Calculated properties

PET-MAD-S 1.6 (machine-learned potential) gives Sn-site Si in BeAg2SnS4 (space group I-42m) (1 in 4) a substitution energy E_sub of -0.59 eV. PBEsol+D3(BJ) gives AgPb2ClBr4 (space group C2/m) a reciprocal of the direction-averaged inverse hole effective mass of 1.043 m0. LDA+U gives Te substituting for Zn (site 1 of 2) in Zn3V2O8 (space group Cmce) (1 in 6) a net spin magnetisation per cell of 2 μB and a largest atomic spin magnetic moment of 0.957 μB. HSE06 hybrid DFT gives K2Li2HfSe4 (space group C2/m) a calculated lowest direct band-gap energy E_dir of 1.892 eV. DFT (PBEsol) predicts that a neutral Al antisite on the In site in CuInAl4O8 (space group F-43m) (56-atom cell, from the pure elements) has a defect formation energy of -3.44 eV. HSE06 hybrid DFT gives Mo-site Sc (site 2 of 3) in TaMo3Se6Te2 (space group P3m1) (1 in 9) (remark: doubtful: the run may have ended in a false, metastable or unconverged electronic or spin state) a net spin magnetisation per cell of 0.331 μB and a largest atomic spin magnetic moment of 0.242 μB. PBEsol+DMFT gives CoNi5Ga2 (space group I4/mmm) a calculated band gap Eg of 0.00 eV. r2SCAN meta-GGA predicts that a neutral Si vacancy defect (site 1 of 5) in SnSi5C6 (space group Cm) (36-atom cell) (remark: doubtful: the run may have ended in a false, metastable or unconverged electronic or spin state) has an average outward displacement of the defect's nearest neighbors of 0.203 angstrom and a max. displacement of host atoms of 0.230 angstrom.